First-principles data

When a P atom occupying a C lattice site (next to 6 W) in W2MoC3 (P-6m2) (site fraction 1/12) is calculated with PET-OMat-S (machine-learned potential), the substitutional energy is 1.40 eV.
When Te substituting for S in PtSnS (P213) (1 in 8) is calculated with DFT-PBEsol, the substitutional energy is 0.85 eV.
We ran PBE+D3(BJ) on a Sb atom occupying a Bi lattice site in cubic sodium bismuthide (site fraction 1/8) (remark: doubtful: it includes the strain energy of another functional's geometry) and found that its substitutional energy is -0.17 eV.
We ran WC on Si substituting for As (next to 3 Al and 1 Ga) in GaAl4As5 (Cm) (1 in 15) (remark: doubtful: it includes the strain energy of another functional's geometry) and found that its substitutional energy is 1.91 eV.
We ran DFT (r2SCAN) on a P atom occupying a Se lattice site in ordered SnS1.5Se0.5 (Imm2) (site fraction 1/4) (remark: doubtful: it includes the strain energy of another functional's geometry) and found that its substitutional energy is 2.00 eV.
We ran PET-OMat-S (machine-learned potential) on S substituting for P in Y2PCl3 (P4/mmm) (1 in 4) and found that its substitutional energy is -1.92 eV.
When Ta substituting for Hf in HfZrC (Pmn21) (1 in 8) is calculated with DFT-PBE (remark: doubtful: it includes the strain energy of another functional's geometry), the substitutional energy is 0.17 eV.
When a P atom occupying a Se lattice site in NbWSe2Te2 (P-6m2) (site fraction 1/8) is calculated with DFT (LDA) (remark: doubtful: it includes the strain energy of another functional's geometry), the substitutional energy is 0.84 eV.
We ran PET-OMat-S (machine-learned potential) on a Pt atom occupying a Ni lattice site in C15 LaNi2 (Fd-3m) (site fraction 1/16) and found that its substitutional energy is -1.29 eV.
When a Nb atom occupying a Mo lattice site (site 1 of 2) in MoSiC2 (P3m1) (site fraction 1/8) is calculated with DFT-PBE (remark: doubtful: it includes the strain energy of another functional's geometry), the substitutional energy is -0.60 eV.
We ran DFT-PBEsol on Te substituting for As (site 2 of 3) in Ga4As3Sb (R3m) (1 in 12) (remark: doubtful) and found that its substitutional energy is 0.50 eV.
When As substituting for Te (site 3 of 6) in BiSb3Te6 (P1) (1 in 18) is calculated with r²SCAN+D3(BJ), the substitutional energy is 0.89 eV.
When a Hg atom occupying an Al lattice site (next to 1 As and 3 Sb) in Al3Sb2As (P3m1) (site fraction 1/12) is calculated with r²SCAN+rVV10 (remark: doubtful: it includes the strain energy of another functional's geometry), the substitutional energy is 1.39 eV.
When an O atom occupying a N lattice site in wurtzite boron nitride (site fraction 1/18) is calculated with DFT-PBE, the substitutional energy is 3.08 eV.
When a Pb atom occupying a Ba lattice site in 3C-barium ruthenate (site fraction 1/7) is calculated with MACE-MPA-0 (machine-learned potential), the substitutional energy is 4.00 eV.
When Sb substituting for Si (site 1 of 2) in MgZnSi2O6 (R3) (1 in 8) is calculated with DFT (r2SCAN), the substitutional energy is 7.08 eV.
When an As atom occupying a Si lattice site (site 8 of 8) in GeSi2 (Cm) (site fraction 1/16) is calculated with DFT-PBE (remark: doubtful: it includes the strain energy of another functional's geometry), the substitutional energy is 0.47 eV.
When an In atom occupying a Mg lattice site (next to 3 Ge and 9 Mg) in Mg5Ge (R32) (site fraction 1/20) is calculated with DFT-PBE (remark: doubtful), the substitutional energy is -0.17 eV.
We ran MACE-MPA-0 (machine-learned potential) on a C atom occupying a N lattice site in NbN (niobium nitride) (P-3m1) (site fraction 1/18) and found that its substitutional energy is 1.54 eV.
When In substituting for Ga in B2 NiGa (Pm-3m) (1 in 16) is calculated with PET-OMAD-S (machine-learned potential), the substitutional energy is 0.82 eV.
When a B atom occupying a C lattice site in minrecordite (CaZnC2O6) (site fraction 1/8) is calculated with MACE-MPA-0 (machine-learned potential), the substitutional energy is -1.36 eV.
We ran DFT-PBEsol on P substituting for C in NbC (I4/mmm) (under +1.6% of biaxial strain in the (001) plane, 1 in 16) and found that its substitutional energy is 0.82 eV.
When a Sb atom occupying a Sn lattice site (site 1 of 5) in SnC (tin carbide) (P3m1) (site fraction 1/15) is calculated with DFT-PBEsol, the substitutional energy is 1.66 eV.
When a Sb atom occupying a Ge lattice site in Sn2GeSiO8 (Cmmm) (site fraction 1/4) is calculated with DFT (r2SCAN), the substitutional energy is 1.92 eV.